r2SCAN with HSE06 band edges predicts that the manganese interstitial (Mnᵢ) in beta-Si₃N₄ [P6₃/m] has a number of unpaired electrons per defect of charge +2 of 5, a number of unpaired electrons per defect of charge +1 of 4, a number of unpaired electrons per defect of charge 0 of 3 and a number of unpaired electrons per defect of charge -3 of 2. r2SCAN+rVV10 with HSE06 band edges gives a native tellurium interstitial (Teᵢ) in tetragonal Ba2 O1 Te1 [P4/nmm] a FWHM at 300 K of the luminescence from electron capture by a centre of charge +1 of 0.40 eV. r2SCAN+rVV10 gives a (010)-oriented monoclinic Cl9 Nd7 S6 surface [P2/c] (terminated by 2 Cl, with 2 Cl and 2 Cl beneath) a specific surface energy of 0.42 J m⁻². DD-RSH-CAM gives an oxygen vacancy (V_O) in monoclinic B1 O12 S3 Y1 [C2/c] (8f site at (0.15, 0.15, 0.32)) a transition level ε(2+/0) measured from the VBM of 3.66 eV and a transition level ε(2+/0) measured down from the CBM of 6.94 eV. r²SCAN gives LiHg2PS4 [Pmn21] an enthalpy of formation of -0.47 eV per atom. r2SCAN with HSE06 band edges predicts that a tantalum-on-gallium antisite defect (Ta_Ga) in tetragonal Ga1 O6 Sr2 Ta1 [I4/m] (remark: further charges may be stable) has a zero-phonon line for hole capture in charge state +1 of 4.60 eV, a lattice reorganization energy λ (h⁺ capture, initial q = +1) of 0.76 eV, an average phonon energy for hole capture in charge state +1 of 96 meV, a lower bound on the electron–phonon coupling strength (Huang–Rhys S) for hole capture at defect charge +1 of 8.0, a classical activation energy for non-radiative capture of a hole by the defect with charge +1 of 4.83 eV and a luminescence band maximum for radiative capture of a hole by the defect with charge +1 of 3.84 eV. r²SCAN predicts that a (100)-oriented tetragonal Al5 Co4 Mn1 surface [P4/mmm] (terminated by 5 Al, with MnCo₄ beneath) has a work function of 3.60 eV. r2SCAN+rVV10 with HSE06 band edges gives a tellurium-on-mercury antisite defect (Te_Hg) in trigonal ordered Hg₀.₅Cd₀.₅Te [P3m1] (remark: further charges may be stable) a ZPL (e⁻ capture at q = +1) of 0.39 eV, a relaxation energy E_rel (electron capture, initial charge +1) of 0.36 eV, an average phonon energy for electron capture in charge state +1 of 12 meV and a classical nonradiative multiphonon (NMP) barrier for electron capture in charge state +1 of 0.00 eV.